DFT results

HSE run on rubidium hexafluoroarsenate(V) (space group R-3) finished: theoretical energy gap = 7.69 eV
r2SCAN+rVV10 run on germanous oxide (space group Cmce) finished: average volume per atom = 14.6 Å^3/atom
SCAN run on Co3Au3InSn (space group Pmm2) finished: near-Fermi-level density of states (DOS, window half-width ≈ 0.2 eV) = 0.426 states/eV per atom, spin polarisation in the vicinity of the Fermi level = -24.63 %, highest spin moment of any atom = 1.889 Bohr magnetons
WC run on bcc elemental tantalum finished: near-Fermi-level density of states (DOS, window half-width ≈ 0.2 eV) = 1.315 states/eV per atom, average v_F = 6.105 10⁵ m/s